First-principles data

crystal & symmetry & case & functional & remark & result \\
\hline
triclinic Y6Sb2As3Te & P-1, No. 2 & Mn on the Sb site, 1 in 6 & DFT (PBEsol) & doubtful: the result may have an error that comes from the set-up or the analysis & average distance from the dopant site to its 6 nearest neighbors 2.961 Å \\
tetragonal RbKMgCl4 & I4mm, No. 107 & Bi on the Mg site, 1 in 5 & HSE06 hybrid DFT & - & average distance from the dopant site to its 6 nearest neighbors 2.903 Å; volumetric strain based on volume per atom 6.223 % \\
rhombohedral BaH2Ni3V2O10 & R-3m, No. 166 & Sb on the Ni site, 1 in 6 & DFT (PBEsol) & not the ground state & average distance from the dopant site to its 6 nearest neighbors 2.037 Å; volumetric strain based on volume per atom 4.231 % \\
monoclinic ZrNbSn2S8 & Pm, No. 6 & Ga on the Sn site (site 2 of 2), 1 in 8 & r2SCAN+D3(BJ) & doubtful: a label or description may not fit the structure that was computed & average distance from the dopant site to its 6 nearest neighbors 2.838 Å \\
trigonal ZrSnS3Se & P3m1, No. 156 & La on the Zr site (site 2 of 2), 1 in 6 & r2SCAN+D3(BJ) & - & average distance from the dopant site to its 6 nearest neighbors 3.006 Å; volumetric strain based on volume per atom 0.378 % \\
cubic FrMnF3 & Pm-3m, No. 221 & Cr on the Mn site, 1 in 6 & HSE06 hybrid DFT & - & average distance from the dopant site to its 6 nearest neighbors 2.294 Å; volumetric strain based on volume per atom 5.283 % \\
NiAs-type titanium monosulphide & - & F on the S site, 1 in 18 & r2SCAN meta-GGA & doubtful: the result may have an error that comes from the set-up or the analysis & average distance from the dopant site to its 6 nearest neighbors 2.620 Å \\
hexagonal Mo3RuN4 & P-6m2, No. 187 & Nb on the Mo site (site 1 of 4), 16.7% Nb & r2SCAN meta-GGA & doubtful: a reported test of magnetic order or of stability may not show what is said of it & average distance from the dopant site to its 6 nearest neighbors 2.219 Å \\
monoclinic TaW4N5 & Cm, No. 8 & Sb on the W site (site 1 of 2), 1 in 12 & r2SCAN meta-GGA & doubtful: a label or description may not fit the structure that was computed & average distance from the dopant site to its 6 nearest neighbors 2.634 Å \\
RbScIn2Cl6 & R3 & Pt substituting for In (site 2 of 2), 1 in 6 & DFT (PBEsol) & - & average distance from the dopant site to its 6 nearest neighbors 3.137 Å; volumetric strain based on volume per atom 0.502 % \\
beta′-MoO3 & P21/c & Ag substituting for Mo (site 1 of 2), 1 in 8 & r2SCAN meta-GGA & - & average distance from the dopant site to its 6 nearest neighbors 2.066 Å; volumetric strain based on volume per atom 0.708 % \\
monoclinic Sn3Ge4Te7 & Cm, No. 8 & Pb on the Sn site (site 3 of 3), 1 in 12 & DFT (PBEsol) & - & average distance from the dopant site to its 6 nearest neighbors 3.180 Å \\